First-principles data

At the PBEsol level, LiAuO (Cmme) shows a bulk modulus K of 69 GPa.
At the r2SCAN level, GeSi3O8 (C2) (-1.2% equibiaxial strain in (001)) shows a maximum first-shell O–neighbour separation r_max of 1.739 Å.